* hexagonal TaC (P6̄2m, #189): r2SCAN DOS near EF (about ±0.4 eV) 0.498 states/eV per atom
* monoclinic MnFeCoNi₂ (Pm, #6), 1/1 SL: MACE-MPA-0 (machine-learned potential) V/N 11.4 Å3/atom
* CsRbCu2S4 (Amm2), 3 + 3 superlattice: PBEsol V/N 32.7 Å3/atom
* TaInS2 (P-6m2): PBEsol V/N 20.3 Å3/atom
* rhombohedral PtAg₄ (R3̄m, #166): PET-OMat-S (machine-learned potential) isotropic shear modulus μ (Hill approximation) 33.81 GPa, Young's modulus (Voigt–Reuss–Hill average) 92.15 GPa, elastic modulus C11 181.7 GPa, elastic modulus C12 90.43 GPa, elastic modulus C13 74.23 GPa, elastic modulus C33 169.4 GPa
* Sb₂Se₂Te, two-dimensional crystal, bilayer, 180° twist, Se on top of Se: PBE+D3(BJ) binding energy per unit area between the two layers 0.403 J m-2
* orthorhombic TiNbCo₂Pt₂Al₂ (Pmmm, #47), 1/1 SL: MACE-MPA-0 (machine-learned potential) V/N 14.2 Å3/atom
* GaSe, two-dimensional crystal, bilayer, one layer rotated by 180°, Se directly above Ga: HSE06@PBE electron affinity (EA) 3.62 eV
* tetragonal Sn₄TeSSe₂ (P4/mmm, #123), 1/1 SL: HSE06 (remark: doubtful: the step to a band edge, which was taken from another method's bands, may not hold here) calculated E_gap 0.00 eV
* trigonal LaScLu₂O₆ (P3m1, #156), 1/1 SL: MACE-MPA-0 (machine-learned potential) elastic modulus C11 206.6 GPa, elastic modulus C12 164.7 GPa, elastic modulus C13 98.75 GPa, elastic modulus C33 166.4 GPa, elastic modulus C44 71.49 GPa
* orthorhombic MgCdHgTe₃ (Imm2, #44): r2SCAN enthalpy of formation -0.60 eV/atom
* tetragonal SrO₂ (I4/mmm, #139): r2SCAN (remark: doubtful) orientationally averaged effective hole mass (harmonic average) 2.400 m_0